First-principles data

| formula | case | functional | remark | result |
|---|---|---|---|---|
| a-InGaZnO (In:Ga:Zn = 3:2:1) | O atom (of a hydroxyl; neighbours Ga at 1.89 Å (which has 4 O), In at 2.22 Å (6 O); H at 0.970 Å; 0.97 Å from the defect) at an O vacancy holding two H (charge +2; as one H on metal and a hydroxyl; the missing O was bonded to 1 In, 1 Ga and 1 Zn; nearest metals Zn at 1.9 Å, Ga at 1.9 Å, In at 2.3 Å, Ga at 3.3 Å and In at 3.7 Å) | HSE06 on r²SCAN geometries | such values missed their lab check; a learned potential made the glass; the sign means little, as η is near 1 | quadrupole coupling C_Q of ¹⁷O 6.84 MHz; field-gradient asymmetry η 0.79 |
| a-In-Zn-O (cation ratio In:Zn = 5:1) | O atom (bonded to 4 In at 2.15 to 2.63 Å), pristine, quenched model 5 | r²SCAN with semicore states | such values missed their lab check; a learned potential made the glass | quadrupole coupling C_Q of ¹⁷O 3.51 MHz |
| a-In-Ga-O (cation ratio In:Ga = 2:1) | O atom (bonded to 3 In and 1 Ga; 2.78 Å from the defect) at an O vacancy holding one H (charge +1; as H on metal; the missing O was bonded to 2 In and 1 Ga; nearest metals Ga at 1.9 Å, In at 2.1 Å, In at 2.4 Å, Ga at 3.0 Å and In at 3.1 Å) | r2SCAN | such values missed their lab check; a learned potential made the glass | quadrupole coupling C_Q of ¹⁷O 2.45 MHz; field-gradient asymmetry η 0.59 |
| a-InGaZnO (In:Ga:Zn = 1:4:1) | O atom (bonded to 1 In and 2 Ga; 3.73 Å from the defect) at interstitial H (charge -1; as a hydroxyl; nearest metals Ga at 2.4 Å, In at 2.4 Å, Ga at 2.5 Å, Zn at 2.6 Å and Ga at 2.7 Å) | r2SCAN | such values missed their lab check; a learned potential made the glass; metals trap two of the electrons, and in HSE06 such forms are almost never as stable as charge +1 | quadrupole coupling C_Q of ¹⁷O 6.03 MHz; field-gradient asymmetry η 0.36 |
| a-Ga-Zn-O (cation ratio Ga:Zn = 1:1) | O atom (bonded to 1 Ga and 2 Zn; 3.46 Å from the defect) at an O vacancy holding one H (charge +1; as H on metal; the missing O was bonded to 2 Ga and 2 Zn; nearest metals Ga at 1.8 Å, Ga at 2.1 Å, Zn at 2.4 Å, Zn at 2.4 Å and Zn at 3.5 Å) | HSE06 on r²SCAN geometries | such values missed their lab check; a learned potential made the glass | quadrupole coupling C_Q of ¹⁷O 5.28 MHz |
| a-InGaZnO4 | O atom (bonded to 1 In, 1 Ga and 1 Zn; 3.06 Å from the defect) (the higher in coupling of 2 such) at an O vacancy holding one H (charge -1; as H on metal; the missing O was bonded to 2 In and 2 Zn; nearest metals Zn at 1.8 Å, Zn at 2.0 Å, In at 2.1 Å, In at 2.6 Å and Zn at 3.8 Å) | LAK on r²SCAN geometries | such values missed their lab check; a learned potential made the glass; it may ionize in a larger cell; metals trap two of the electrons, and in HSE06 such forms are almost never as stable as charge +1 | quadrupole coupling C_Q of ¹⁷O 4.73 MHz |
| amorphous In-Zn oxide (In:Zn = 1:1) | O atom (bonded to 3 In and 1 Zn; 3.42 Å from the defect) at an O vacancy with one H 4.6 Å away (charge -1; as H on metal; the missing O was bonded to 3 In and 1 Zn; the metals nearest to the vacant site are In at 1.7 Å, In at 2.3 Å, In at 2.5 Å, In at 2.5 Å and Zn at 3.5 Å) | LAK on r²SCAN geometries | such values missed their lab check; a learned potential made the glass; it may ionize in a larger cell; metals trap two of the electrons, and in HSE06 such forms are almost never as stable as charge +1 | quadrupole coupling C_Q of ¹⁷O -1.38 MHz |
| amorphous Ga-Zn oxide (Ga:Zn = 2:1) | O atom (bonded to 1 Ga and 3 Zn; 2.94 Å from the defect) at interstitial H (charge -1; as H on metal; nearest metals Ga at 1.6 Å, Ga at 2.7 Å, Zn at 3.0 Å, Zn at 3.0 Å and Ga at 3.1 Å) | r2SCAN | such values missed their lab check; a learned potential made the glass; usually not the lowest form at this charge | quadrupole coupling C_Q of ¹⁷O 2.69 MHz; field-gradient asymmetry η 0.63 |
| a-In-Zn-O (cation ratio In:Zn = 1:3) | O atom (bonded to 1 In and 3 Zn at 2.02 to 2.36 Å), pristine, quenched model 7 | LAK on r²SCAN geometries | such values missed their lab check; a learned potential made the glass; the sign means little, as η is near 1 | quadrupole coupling C_Q of ¹⁷O 1.42 MHz |
| a-InGaZnO (In:Ga:Zn = 2:3:1) | O atom (bonded to 2 Ga and 1 Zn; to 2 Ga without the defect; 2.48 Å from the defect) at an O vacancy with one H 4.2 Å away (charge -1; as H on metal; the missing O was bonded to 2 In and 2 Ga; the metals nearest to the vacant site are In at 1.6 Å, Zn at 1.8 Å, Ga at 1.9 Å, Ga at 3.1 Å and Ga at 3.6 Å) | r2SCAN | such values missed their lab check; a learned potential made the glass; it may ionize in a larger cell; metals trap two of the electrons, and in HSE06 such forms are almost never as stable as charge +1 | quadrupole coupling C_Q of ¹⁷O 5.04 MHz; field-gradient asymmetry η 0.63 |
| a-InGaZnO (In:Ga:Zn = 3:1:2) | O atom (bonded to 2 In, 1 Ga and 1 Zn; 3.94 Å from the defect) at an O vacancy (charge 0; the missing O was bonded to 3 In; nearest metals In at 1.9 Å, In at 1.9 Å, In at 2.3 Å, Zn at 3.5 Å and Zn at 3.5 Å) | LAK on r²SCAN geometries | such values missed their lab check; a learned potential made the glass; the sign means little, as η is near 1 | quadrupole coupling C_Q of ¹⁷O 3.96 MHz |
| a-InGaZnO (In:Ga:Zn = 1:2:1) | O atom (bonded to 1 Ga and 2 Zn; to 2 Ga and 2 Zn without the defect; 2.65 Å from the defect) at an O vacancy (charge +2; the missing O was bonded to 2 Ga and 1 Zn; nearest metals Ga at 1.9 Å, Zn at 2.3 Å, Ga at 2.6 Å, Zn at 3.2 Å and Zn at 3.2 Å) | LAK on r²SCAN geometries | such values missed their lab check; a learned potential made the glass; the sign means little, as η is near 1 | quadrupole coupling C_Q of ¹⁷O -4.18 MHz |
| a-Ga-Zn-O (cation ratio Ga:Zn = 1:2) | O atom (bonded to 4 Zn at 1.93 to 2.03 Å), pristine, quenched model 5 | LAK on r²SCAN geometries | such values missed their lab check; a learned potential made the glass | quadrupole coupling C_Q of ¹⁷O 1.59 MHz |
| a-InGaZnO (In:Ga:Zn = 10:1:1) | O atom (bonded to 3 In and 1 Ga; 3.33 Å from the defect) at an O vacancy with one H 3.3 Å away (charge -1; as H on metal; the missing O was bonded to 2 Ga and 1 Zn; the metals nearest to the vacant site are Ga at 1.6 Å, In at 2.0 Å, Ga at 2.2 Å, Zn at 3.3 Å and In at 3.7 Å) | LAK on r²SCAN geometries | such values missed their lab check; a learned potential made the glass; it may ionize in a larger cell; metals trap two of the electrons, and in HSE06 such forms are almost never as stable as charge +1; includes a lasting rearrangement of the glass | quadrupole coupling C_Q of ¹⁷O -2.21 MHz |
| amorphous In-Ga-Zn oxide (In:Ga:Zn = 2:1:2) | O atom (bonded to 2 In and 1 Zn; 3.63 Å from the defect) at interstitial H (charge +1; as a hydroxyl; nearest metals Zn at 2.4 Å, Zn at 2.5 Å, Zn at 2.5 Å, In at 2.6 Å and In at 3.0 Å) | HSE06 on r²SCAN geometries | such values missed their lab check; a learned potential made the glass; includes a lasting rearrangement of the glass | quadrupole coupling C_Q of ¹⁷O 5.49 MHz |
| a-InGaZnO (In:Ga:Zn = 1:1:4) | O atom (bonded to 1 In and 3 Zn at 1.93 to 2.12 Å), pristine, quenched model 5 | r²SCAN with semicore states | such values missed their lab check; a learned potential made the glass | quadrupole coupling C_Q of ¹⁷O 3.43 MHz |
| a-In-Ga-O (cation ratio In:Ga = 1:1) | O atom (bonded to 1 In and 2 Ga; 3.94 Å from the defect) at interstitial H (charge -1; as H on metal; nearest metals Ga at 1.5 Å, Ga at 1.7 Å, Ga at 2.9 Å, In at 3.0 Å and In at 3.3 Å) | r2SCAN | such values missed their lab check; a learned potential made the glass; usually not the lowest form at this charge; the sign means little, as η is near 1 | quadrupole coupling C_Q of ¹⁷O -5.32 MHz; field-gradient asymmetry η 0.94 |
| a-InGaZnO (In:Ga:Zn = 2:1:1) | O atom (bonded to 1 In, 1 Ga and 1 Zn; 3.36 Å from the defect) at an O vacancy (charge 0; the missing O was bonded to 1 In and 2 Ga; nearest metals In at 1.6 Å, Ga at 1.7 Å, Ga at 2.2 Å, Zn at 3.4 Å and Zn at 3.5 Å) | HSE06 on r²SCAN geometries | such values missed their lab check; a learned potential made the glass | quadrupole coupling C_Q of ¹⁷O 6.09 MHz |
| a-In2O3 | O atom (bonded to 4 In; 3.65 Å from the defect) at an O vacancy (charge 0; the missing O was bonded to 3 In; nearest metals In at 1.9 Å, In at 2.0 Å, In at 2.3 Å, In at 2.5 Å and In at 3.4 Å) | r2SCAN | such values missed their lab check; a learned potential made the glass; it may ionize in a larger cell; includes a lasting rearrangement of the glass; the sign means little, as η is near 1 | quadrupole coupling C_Q of ¹⁷O 1.87 MHz; field-gradient asymmetry η 0.92 |
| a-In-Ga-O (cation ratio In:Ga = 1:2) | O atom (bonded to 1 In and 2 Ga; 3.56 Å from the defect) at an O vacancy (charge 0; the missing O was bonded to 1 In and 2 Ga; nearest metals Ga at 1.2 Å, In at 2.2 Å, Ga at 2.6 Å, Ga at 2.8 Å and Ga at 3.5 Å) | LAK on r²SCAN geometries | such values missed their lab check; a learned potential made the glass; the sign means little, as η is near 1 | quadrupole coupling C_Q of ¹⁷O 2.15 MHz |
| a-In-Ga-O (cation ratio In:Ga = 3:1) | O atom (of a hydroxyl; neighbours Ga at 1.99 Å (which has 6 O), In at 2.13 Å (4 O); H at 0.987 Å; 0.99 Å from the defect) at interstitial H (charge -1; as a hydroxyl; nearest metals Ga at 2.7 Å, Ga at 2.7 Å, In at 2.8 Å, In at 2.8 Å and Ga at 3.2 Å) | HSE06 on r²SCAN geometries | such values missed their lab check; a learned potential made the glass; metals trap two of the electrons, and in HSE06 such forms are almost never as stable as charge +1; includes a lasting rearrangement of the glass | quadrupole coupling C_Q of ¹⁷O 5.54 MHz; field-gradient asymmetry η 0.53 |
| amorphous In-Ga-Zn oxide (In:Ga:Zn = 3:1:1) | O atom (of a hydroxyl; neighbours Zn at 2.09 Å (which has 4 O), In at 2.19 Å (6 O), In at 2.36 Å (6 O); H at 0.987 Å; 0.99 Å from the defect) at interstitial H (charge -1; as a hydroxyl; nearest metals Zn at 2.5 Å, Ga at 2.7 Å, In at 2.7 Å, Zn at 2.7 Å and In at 2.9 Å) | HSE06 on r²SCAN geometries | such values missed their lab check; a learned potential made the glass; it may ionize in a larger cell; metals trap two of the electrons, and in HSE06 such forms are almost never as stable as charge +1 | quadrupole coupling C_Q of ¹⁷O -5.97 MHz; field-gradient asymmetry η 0.62 |
| a-In-Ga-O (cation ratio In:Ga = 1:5) | O atom (bonded to 3 Ga at 1.85 to 2.03 Å), pristine, quenched model 3 | LAK on r²SCAN geometries | such values missed their lab check; a learned potential made the glass | quadrupole coupling C_Q of ¹⁷O 4.84 MHz |
| amorphous In-Zn oxide (In:Zn = 2:1) | O atom (bonded to 2 In and 1 Zn at 1.86 to 2.09 Å), defect-free, quenched sample 7 | LAK on r²SCAN geometries | such values missed their lab check; a learned potential made the glass | quadrupole coupling C_Q of ¹⁷O 4.38 MHz |
| a-Ga-Zn-O (cation ratio Ga:Zn = 1:5) | O atom (bonded to 4 Zn; 3.55 Å from the defect) at an O vacancy (charge 0; the missing O was bonded to 1 Ga and 3 Zn; nearest metals Zn at 1.6 Å, Ga at 1.6 Å, Zn at 2.4 Å, Zn at 2.4 Å and Ga at 3.2 Å) | r2SCAN | such values missed their lab check; a learned potential made the glass | quadrupole coupling C_Q of ¹⁷O 2.02 MHz; field-gradient asymmetry η 0.55 |
| a-InGaZnO (In:Ga:Zn = 4:1:1) | O atom (bonded to 2 In, 1 Ga and 1 Zn at 1.83 to 2.33 Å), pristine, quenched model 7 | r²SCAN with semicore states | such values missed their lab check; a learned potential made the glass | quadrupole coupling C_Q of ¹⁷O -3.13 MHz |
| amorphous In-Zn oxide (In:Zn = 1:2) | O atom (bonded to 3 In; 3.74 Å from the defect) at interstitial H (charge -1; as H on metal; nearest metals Zn at 1.9 Å, In at 1.9 Å, Zn at 1.9 Å, Zn at 3.2 Å and Zn at 3.2 Å) | LAK on r²SCAN geometries | such values missed their lab check; a learned potential made the glass; usually not the lowest form at this charge; includes a lasting rearrangement of the glass | quadrupole coupling C_Q of ¹⁷O 3.90 MHz |
| a-InGaZnO (In:Ga:Zn = 1:3:6) | O atom (bonded to 4 Zn; 3.72 Å from the defect) at an O vacancy holding two H (charge +2; as one H on metal and a hydroxyl; the missing O was bonded to 2 Ga and 1 Zn; nearest metals Ga at 1.8 Å, Ga at 1.9 Å, Zn at 2.6 Å, Zn at 3.2 Å and Ga at 3.4 Å) | HSE06 on r²SCAN geometries | such values missed their lab check; a learned potential made the glass | quadrupole coupling C_Q of ¹⁷O 1.35 MHz |
| a-Ga2O3 | O atom (bonded to 3 Ga; 2.81 Å from the defect) at an O vacancy (charge +2; the missing O was bonded to 3 Ga; nearest metals Ga at 2.4 Å, Ga at 2.7 Å, Ga at 2.8 Å, Ga at 3.0 Å and Ga at 3.0 Å) | LAK on r²SCAN geometries | such values missed their lab check; a learned potential made the glass | quadrupole coupling C_Q of ¹⁷O 4.86 MHz |
| a-Ga-Zn-O (cation ratio Ga:Zn = 5:1) | O atom (bonded to 3 Ga at 1.85 to 1.96 Å), pristine, quenched model 6 | r²SCAN with semicore states | such values missed their lab check; a learned potential made the glass | quadrupole coupling C_Q of ¹⁷O 3.54 MHz |
| amorphous In-Ga-Zn oxide (In:Ga:Zn = 4:2:3) | O atom (bonded to 3 In and 1 Zn; 3.60 Å from the defect) at an O vacancy (charge +2; the missing O was bonded to 2 In, 1 Ga and 1 Zn; nearest metals In at 2.1 Å, Zn at 2.3 Å, Ga at 2.5 Å, In at 2.7 Å and In at 3.4 Å) | LAK on r²SCAN geometries | such values missed their lab check; a learned potential made the glass | quadrupole coupling C_Q of ¹⁷O -1.49 MHz |